{"formula": "CGe6Si7", "sg": "P1, no. 1", "case": "V_Ge[0] center (site 2 of 6), 28-atom supercell, referenced to the pure elements", "xc": "DFT-LDA", "formation energy E_f [eV]": 2.43}
{"formula": "InGaMgO4", "sg": "R3m", "case": "neutral In-on-Ga antisite, 28-atom cell, from the pure elements", "xc": "PBE+D3", "remark": "doubtful: it includes the strain energy of another functional's geometry", "formation energy E_f [eV]": 1.42}
{"formula": "N6Ti5Zr", "sg": "P-3m1, no. 164", "case": "V_N[0] center (site 1 of 3), 48-atom supercell, referenced to the pure elements", "xc": "DFT (PBEsol)", "formation energy E_f [eV]": 3.12}
{"formula": "Co6MoTa", "sg": "P4/mmm, no. 123", "case": "V_Mo[0] center, 32-atom supercell, referenced to the pure elements", "xc": "PET-OMat-S (machine-learned potential)", "formation energy E_f [eV]": 2.98}
{"formula": "GeO8SiZr2", "sg": "Cmm2, no. 35", "case": "V_O[0] center (site 2 of 4), 24-atom supercell, referenced to the pure elements", "xc": "MACE-MPA-0 (machine-learned potential)", "formation energy E_f [eV]": 3.49}
{"formula": "Sn2GeSiO8", "sg": "Cmm2", "case": "neutral Si-on-Sn antisite (site 2 of 2), 24-atom cell, from the pure elements", "xc": "r2SCAN meta-GGA", "formation energy E_f [eV]": -1.80}
{"formula": "MgZn4O5", "sg": "R3m", "case": "neutral Zn vacancy (site 4 of 4), 30-atom cell, from the pure elements", "xc": "PBEsol+D3(BJ)", "remark": "doubtful: it includes the strain energy of another functional's geometry", "formation energy E_f [eV]": 6.22}
{"formula": "Ca2AuAs", "sg": "Immm", "case": "neutral Au-on-Ca antisite, under -3% of biaxial strain in the (110) plane (on the ordered crystal's own axes), 32-atom cell, from the pure elements", "xc": "DFT (PBE)", "remark": "doubtful: it includes the strain energy of another functional's geometry", "formation energy E_f [eV]": 1.93}
{"formula": "Ge2NiPd2Ru", "sg": "P-4m2, no. 115", "case": "V_Ge[0] center, 24-atom supercell, referenced to the pure elements", "xc": "r2SCAN meta-GGA", "formation energy E_f [eV]": 2.85}
{"formula": "MoSe2Te2W", "sg": "P-6m2, no. 187", "case": "W_Mo[0] center, 24-atom supercell, referenced to the pure elements", "xc": "rev-vdW-DF2", "formation energy E_f [eV]": 0.66}
{"formula": "NTaV", "sg": "P4/nmm, no. 129", "case": "N_i[0] center, 24-atom supercell, referenced to the pure elements", "xc": "SCAN", "remark": "doubtful: it includes the strain energy of another functional's geometry", "formation energy E_f [eV]": -1.13}
{"formula": "Se8Sn3Ti", "sg": "P-3m1, no. 164", "case": "V_Sn[0] center (site 2 of 2), 36-atom supercell, referenced to the pure elements", "xc": "PBE+D3(BJ)", "formation energy E_f [eV]": 3.02}
{"formula": "B2NbTi", "sg": "Amm2, no. 38", "case": "B_i[0] center, 28-atom supercell, referenced to the pure elements", "xc": "LAK", "remark": "doubtful: it includes the strain energy of another functional's geometry", "formation energy E_f [eV]": 2.78}
{"formula": "NZr2", "sg": "P42/mnm, no. 136", "case": "V_Zr[0] center, Zr-rich limit, 24-atom supercell", "xc": "SevenNet-0 (machine-learned potential)", "formation energy E_f [eV]": 2.86}
{"formula": "Ruddlesden-Popper CdCl4Rb2", "case": "Cd_i[0] center, 35-atom supercell, referenced to the pure elements", "xc": "PET-OMat-S (machine-learned potential)", "formation energy E_f [eV]": 1.10}
{"formula": "Cd2MgS3", "sg": "P3m1", "case": "neutral Mg vacancy, 24-atom cell, from the pure elements", "xc": "r2SCAN meta-GGA", "remark": "doubtful: it includes the strain energy of another functional's geometry", "formation energy E_f [eV]": 6.24}